Computed values

Ga6P2AsSb3 (P3m1), neutral Ga vacancy (next to 3 As and 1 Sb), 36-atom cell
functional: LDA
remark: doubtful
total spin magnetic moment of the cell: 0.406 μ_B
maximum site-projected spin moment: 0.069 μ_B

stannite-type CdCu₂SiTe₄, chromium substitutional on copper (CrCu), 1 out of 8
functional: PBEsol
total spin magnetic moment of the cell: 4.932 μ_B
maximum site-projected spin moment: 3.853 μ_B